* LaRh₂P₂ [P4/nmm, #129], (100) face, t_film = 6.2 Å: SevenNet-l3i5 (machine-learned potential) surface energy 1.06 J/m2
* Ba₂Sr₃Ca₄ [C2/m, #12], (001) face, t_film = 8.6 Å: DFT-r2SCAN surface energy 0.42 J/m2
* Sr2Pt2Al3 [C2/m], (001) surface, 6.5 Å film: DFT-r2SCAN surface energy 1.17 J/m2
* Ni3Cu2 [R-3m], (10-11) surface, 4.3 Å film: optB88-vdW (remark: doubtful: it includes the strain energy of another functional's geometry) surface energy 2.43 J/m2
* Rb2AgNiF6 [Fm-3m], (110) surface, 11.9 Å film: DFT-PBEsol surface energy 0.43 J/m2
* TiCu₂ [Cmcm, #63], (100) face, t_film = 11.8 Å: DFT-HSE06 (remark: doubtful: it includes the strain energy of another functional's geometry) surface energy 2.25 J/m2
* Co₂AuCuSn₄ [P3̄m1, #164], (101̄0) face, t_film = 7.0 Å: DFT-PBEsol surface energy 1.15 J/m2
* Ba₃IrO₆ [C2/m, #12], (010) face, t_film = 9.0 Å: DFT-r2SCAN (remark: not the ground state; doubtful: the cells may differ in a second way, such as a distortion that only some of them made, so their differences needn't come from the stated change) surface energy 0.97 J/m2
* MgCd₃STe₃ [P3m1, #156], (112̄0) face, t_film = 11.1 Å: N12-SX (remark: doubtful: it includes the strain energy of another functional's geometry) surface energy 0.14 J/m2
* Hf₂Ni₂Sn [P4₂/mnm, #136], (100) face, t_film = 14.0 Å: DFT-r2SCAN surface energy 2.05 J/m2
* Mg₂CdN₂ [I4/mmm, #139], (110) face, t_film = 8.8 Å: DFT (LDA) (remark: doubtful: it includes the strain energy of another functional's geometry) surface energy 0.79 J/m2
* NbMoCo₄ [P3̄m1, #164], (101̄0) face, t_film = 8.1 Å: SevenNet-0 (machine-learned potential) surface energy 2.23 J/m2
* MgGaNO [Pca21], (100) surface, 8.4 Å film: SOGGA (remark: doubtful: it includes the strain energy of another functional's geometry) surface energy 1.60 J/m2
* potassium ditungstate (K₂W₂O₇) [P2₁/c, #14], (010) face, t_film = 13.7 Å: DFT-r2SCAN surface energy 0.22 J/m2
* Mn₂Fe₃Al₃ [Immm, #71], (010) face, t_film = 5.9 Å: MACE-MPA-0 (machine-learned potential) surface energy 1.99 J/m2
* KNa₂CrO₄ [I4̄2m, #121], (100) face, t_film = 14.4 Å: HISS (remark: doubtful: it includes the strain energy of another functional's geometry) surface energy 0.46 J/m2
* Ce₂O₂S [P3̄m1, #164], (101̄1) face, t_film = 12.1 Å: PBEsol+SOC surface energy 1.34 J/m2
* Ti₄GeSi [P4/mcc, #124], (101) face, t_film = 5.8 Å: DFT-r2SCAN surface energy 2.10 J/m2
* Al₂NP [Cm, #8], (010) face, t_film = 8.7 Å: DFT (LDA) (remark: doubtful: it includes the strain energy of another functional's geometry) surface energy 1.09 J/m2
* Ba₂MgBi₂ [Cmc2₁, #36], (110) face, t_film = 4.8 Å: DFT-r2SCAN surface energy 0.52 J/m2
* BaPb3 [R-3m], (0001) surface, 14.2 Å film: optB88-vdW (remark: doubtful: it includes the strain energy of another functional's geometry) surface energy 0.47 J/m2
* Zr₃CuAl₃Si₂ [P6̄2m, #189], (101̄0) face, t_film = 11.6 Å: DFT-PBEsol surface energy 1.94 J/m2
* InNiSb [F4̄3m, #216], (110) face, t_film = 4.4 Å: DFT (LDA) surface energy 1.03 J/m2
* MoPt₃Cu₂ [P4/mmm, #123], (101) face, t_film = 8.0 Å: SevenNet-0 (machine-learned potential) surface energy 1.84 J/m2
* LaRhNiGa₂ [P4/nmm, #129], (100) face, t_film = 6.4 Å: DFT-PBEsol surface energy 1.47 J/m2
* Co2Pt2Ni7 [C2/m], (100) surface, 11.4 Å film: EAM (force field) surface energy 2.52 J/m2
* Sr₂PtIn₆ [P3̄m1, #164], (0001) face, t_film = 12.6 Å: DFT-HSE06 (remark: doubtful: it includes the strain energy of another functional's geometry) surface energy 0.75 J/m2
* Cs₂Ni₃S₄ [Fmmm, #69], (110) face, t_film = 7.6 Å: DFT-r2SCAN surface energy 0.79 J/m2
* PbSeO4 [P21/c], (001) surface, 10.5 Å film: rev-vdW-DF2 (remark: doubtful: it includes the strain energy of another functional's geometry) surface energy 0.39 J/m2
* Ga₃NAsSb [Cm, #8], (010) face, t_film = 5.7 Å: PET-OMAD-S (machine-learned potential) surface energy 0.55 J/m2
* Tl₂PtCl₄Br₂ [I4/mmm, #139], (101) face, t_film = 11.4 Å: PET-MAD-S 1.6 (machine-learned potential) surface energy 0.09 J/m2
* Ca₂SF₂ [P3̄m1, #164], (101̄1) face, t_film = 9.0 Å: HISS (remark: doubtful: it includes the strain energy of another functional's geometry) surface energy 1.29 J/m2